DFT results

ZnSnO2 (space group P4mm) by vdW-DF-cx -> me* 0.51 m₀
ordered SiS0.5Se1.5 (space group #5) by WC -> me* 0.51 m₀
cubic LaAlO3 (space group Pm-3m), +3.38% shear strain between [001] and [110] by r2SCAN -> me* 0.55 m₀
A-type Y2O3 (space group #164), +0.5% biaxial strain in the (0001) plane by PBEsol -> me* 0.78 m₀
ordered In0.5Al0.5P0.5As0.5 (space group #160), -1.5% biaxial strain in the (0001) plane, other dimensions held by AM05 (remark: doubtful) -> me* 0.31 m₀
Cd5MnSe2Te4 (space group #8) by PBE -> me* 0.05 m₀
Te3Cl2 (space group #14) by optB88-vdW (remark: doubtful) -> me* 1.35 m₀
Sr2BiNbO6 (space group Pmm2) by PBE -> me* 1.81 m₀
BiSbO4 (space group #14) by PBE+D3(BJ) -> me* 0.50 m₀
AlPO4 (space group #82) by PBEsol -> me* 0.56 m₀
orthorhombic V2O5 (space group #59) by r2SCAN -> me* 2.75 m₀
ordered SnS0.5Se1.5 (space group #164), -1.5% biaxial strain in the (0001) plane by PBE+D3(BJ) -> me* 0.30 m₀
GeC3O8 (space group #5), +4.5% biaxial strain in the (001) plane by PBEsol -> me* 0.89 m₀
Ba2SrZr2SnO9 (space group #156), +2% biaxial strain in the (0001) plane, other dimensions held by PBE -> me* 0.85 m₀
ordered Sn0.25Ge0.25Si0.5O2 (space group #71), at 3 GPa by PBEsol -> me* 0.31 m₀
moschelite (HgI) (space group I4/mmm), +1.5% uniaxial strain along [100], other dimensions held by LAK -> me* 0.21 m₀
α-quartz SiO2 (space group P3221), +1% biaxial strain in the (0001) plane, other dimensions held by LDA -> me* 0.50 m₀ [measured: SiO2 (amorphous): electron mass 0.5 m_e (film, tunnelling effective mass, thermally grown thin oxide, Fowler-Nordheim tunnelling)]
Zn2GaSc3O8 (space group #8), on the lattice of Zn2GaAl3O8 by PBE -> me* 0.45 m₀
ordered Cd0.25Zn0.75S (space group #156), +1.2% uniaxial strain along [1-100] by r2SCAN -> me* 0.19 m₀
hexagonal Na3Sb by GLLB-SC -> me* 0.15 m₀
ordered GeS0.5Te0.5 (space group #8), -1% biaxial strain in the (001) plane by r2SCAN -> me* 0.24 m₀
PbHfSi2O8 (space group Imm2) by r2SCAN -> me* 0.31 m₀
NaAgNb2O6 (space group #146) by LDA (remark: doubtful) -> me* 0.93 m₀
ordered Na0.5Li0.5YS2 (space group #1), P1 order by PBEsol (remark: doubtful: it relaxed to a cell whose proportions differ from the given one's by over 8%) -> me* 0.45 m₀